MgCdGe2O4 (Pm) (on the lattice of MgCdSn2O4) was studied in PBE, where its orientationally averaged effective hole mass (harmonic average) equals 1.059 m0.

Within PBE+D3(BJ), Ga2SeS (P3m1) (+2% uniaxial strain along [11-20], other dimensions held) is found to have an orientationally averaged effective hole mass (harmonic average) of 0.278 m0, an energy relative to the unstrained structure of 2.458 meV atom⁻¹ and a uniaxial normal stress (compression negative) of 1.892 GPa.

Within PBE+D3(BJ), Ga2Al2P3As (Pm) (+3.6% biaxial strain in the (100) plane) is found to have an orientationally averaged effective hole mass (harmonic average) of 0.232 m0, an energy relative to the unstrained structure of 29.50 meV atom⁻¹ and an average in-plane stress (tensile positive) of 5.908 GPa.

Within r2SCAN+D3(BJ), GeSi4C5 (I-4m2) (+1.2% uniaxial strain along [110]) (remark: doubtful) is found to have an orientationally averaged effective hole mass (harmonic average) of 0.452 m0.

ZrGeSi4N8 (I-4) was studied in GFN1-xTB (tight binding) (remark: doubtful), where its orientationally averaged effective hole mass (harmonic average) equals 7.674 m0.

Within LDA, KNaH4N2 (Pm) (remark: doubtful) is found to have an orientationally averaged effective hole mass (harmonic average) of 1.092 m0.

Within PBEsol, Sn3GeO4 (Cm) (at 8 GPa) is found to have an orientationally averaged effective hole mass (harmonic average) of 1.007 m0.

KBiTi2O6 (P4/mmm) (on the lattice of KBiZr2O6) was studied in mBJ (remark: doubtful), where its orientationally averaged effective hole mass (harmonic average) equals 1.942 m0.

As measured, MnI2 (hexagonal, P-3m1) has an ordered moment of 4.6 μB (for Mn, neutron diffraction). MnI2 (C2/m) was studied in rev-vdW-DF2, where its orientationally averaged effective hole mass (harmonic average) equals 0.663 m0 and its largest atomic spin magnetic moment equals 4.295 Bohr magnetons.

In3AlGa2P6 (P31m) (-2% biaxial strain in the (0001) plane) was studied in PBEsol, where its orientationally averaged effective hole mass (harmonic average) equals 0.253 m0, its energy relative to the unstrained structure equals 9.267 meV atom⁻¹ and its average in-plane stress (tensile positive) equals -3.371 GPa.

Within PBEsol, Na4Au2SbAs (Amm2) (+1.5% biaxial strain in the (100) plane, other dimensions held) is found to have an orientationally averaged effective hole mass (harmonic average) of 0.292 m0.

Cd6SeSTe4 (P3) (-1.2% uniaxial strain along [1-100]) was studied in LDA (remark: doubtful: the gap is so narrow that the bands may be inverted), where its orientationally averaged effective hole mass (harmonic average) equals 0.129 m0.

In experiments on unstrained AgBr (Fm-3m), the hole mass is 0.79 m_e (single crystal, polaron mass; one of two values from band anisotropy, cyclotron resonance). rock-salt AgBr (Fm-3m) (-0.5% biaxial strain in the (111) plane) was studied in PBEsol (remark: doubtful), where its orientationally averaged effective hole mass (harmonic average) equals 0.493 m0.

Within PW91, K5AgS3 (P-62m) (remark: doubtful) is found to have an orientationally averaged effective hole mass (harmonic average) of 4.514 m0.

ZrCl4 (P2/c) (at 4 GPa) was studied in PBE+D3(BJ) (remark: doubtful), where its orientationally averaged effective hole mass (harmonic average) equals 1.246 m0.

Within PBE, Cs3ZnCl5 (I4/mcm) (remark: doubtful) is found to have an orientationally averaged effective hole mass (harmonic average) of 2.237 m0.

InGa3N4 (Cm) was studied in PBE, where its orientationally averaged effective hole mass (harmonic average) equals 0.299 m0.

Within rVV10, ZnGe2HfO5 (P3m1) (remark: doubtful: the gap is so narrow that the bands may be inverted) is found to have an orientationally averaged effective hole mass (harmonic average) of 0.710 m0.

Within TPSS, GaAlO3 (R3m) (-2% biaxial strain in the (0001) plane) is found to have an orientationally averaged effective hole mass (harmonic average) of 0.823 m0, an energy relative to the unstrained structure of 13.89 meV atom⁻¹ and an average in-plane stress (tensile positive) of -10.81 GPa.

Within mBJ, CdAlGaS4 (I-4) (remark: doubtful) is found to have an orientationally averaged effective hole mass (harmonic average) of 0.765 m0.

Measurements on unstrained ZnGeAs2 (chalcopyrite, I-42d) find a hole mass of 0.4 m_e. chalcopyrite ZnGeAs2 (-1% biaxial strain in the (110) plane) was studied in PBEsol (remark: doubtful: the gap is so narrow that the bands may be inverted), where its orientationally averaged effective hole mass (harmonic average) equals 0.052 m0.

ScGe2SbS5 (P3m1) was studied in LDA, where its orientationally averaged effective hole mass (harmonic average) equals 0.499 m0.

As measured, unstrained CdTe (zincblende, F-43m) has a hole mass of 0.66 m_e. wurtzite CdTe (-2% biaxial strain in the (0001) plane) was studied in LDA, where its orientationally averaged effective hole mass (harmonic average) equals 0.161 m0, its energy relative to the unstrained structure equals 6.583 meV atom⁻¹ and its average in-plane stress (tensile positive) equals -1.604 GPa.

Within PBE, tetragonal LaOCl (P4/nmm) (+4.5% biaxial strain in the (100) plane) (remark: doubtful) is found to have an orientationally averaged effective hole mass (harmonic average) of 1.093 m0.